Compound	System	Method	Mean bond length from Cu to the ligand's carbonyl O [Å]	Average Cu–O distance to the coordinated water molecules [angstrom]	Hydrogen-bond number NHB (donor: solute, acceptor: outer waters)	Hydrogen-bond number NHB (donor: outer waters, acceptor: solute)
[Cu(C5HF6O2)(H2O)2] in aqueous solution	tetrahedral, singlet, ligand bound by 2 carbonyl O; ligand, in any protonation state: hexafluoroacetylacetonate	B3LYP-D4/C-PCM with 12 explicit outer waters	2.077	2.146	3	4